{"compound": "YGe2Br6F", "space_group": "P-6m2", "method": "r2SCAN+rVV10", "crystal density [g cm⁻³]": 4.04, "decomposition energy (negative if stable) [meV per atom]": 253, "cohesive energy [eV per atom]": 3.48}
{"compound": "La₄Pt₃", "space_group": "I-43d, no. 220", "method": "r2SCAN, from the Fermi surface", "mean intraband plasma frequency [eV]": 1.99}
{"compound": "LiNi₂MnO₄", "space_group": "Cmmm, no. 65", "method": "a learned potential, quasi-harmonic to first order, on a structure that the potential relaxed and DFT didn't", "direction-averaged linear CTE at 300 K (MLIP) [ppm/°C]": 11.2, "average coefficient of linear thermal expansion between 300 and 1000 K from a machine-learned interatomic potential [ppm/°C]": 13.1, "MLIP-predicted mode-averaged Gruneisen parameter at T = 300 K": 1.52, "thermal pressure coefficient at 300 K from a machine-learning potential [MPa/K]": 5.48, "MLIP-predicted coefficient of thermal expansion αa at 300 K [ppm/°C]": 10.3, "αb (300 K, MLIP) [ppm/°C]": 13.6}
{"compound": "La₂RuCuI", "space_group": "R3m, no. 160", "method": "DFT (r2SCAN)", "spin polarization of the current (negative for minority spin) [%]": 0.0, "ħω_p (minimum over directions) [eV]": 1.72, "max. eigenvalue of the ωp tensor [eV]": 2.10, "ρλ [10⁻¹⁶ Ω m²]": 32.4, "product of bulk resistivity and mean free path along the most favourable axis [10⁻¹⁶ Ω m²]": 29.3, "highest ρλ among the transport axes [10⁻¹⁶ Ω m²]": 41.1}
{"compound": "Pd₅ZnSe", "space_group": "P4/mmm, no. 123", "method": "DFT (r2SCAN)", "net spin moment [μB per atom]": 0.0}
{"compound": "TlBiS₂", "space_group": "Fd-3m, no. 227", "method": "r2SCAN+rVV10", "highest hole effective mass in any crystal direction [m₀]": 0.19, "separation ΔE between the top valence band and the next lower band at the hole band edge [eV]": 0.00, "minimum CB to CB+1 separation ΔE_min around the CBM [eV]": 0.00, "minimum splitting between the top two valence bands near the VBM [eV]": 0.00, "m*_max (electrons and holes, all directions) [m₀]": 0.19}
{"compound": "K₂NaBF₆", "space_group": "Fm-3m, no. 225", "method": "hybrid DFT (HSE06)", "calculated minimum direct energy gap [eV]": 9.20, "crystal density [g cm⁻³]": 3.10}
{"compound": "Li4Cd3ZnP4", "space_group": "P-4m2", "method": "hybrid DFT (HSE06)", "calculated minimum direct energy gap [eV]": 1.62}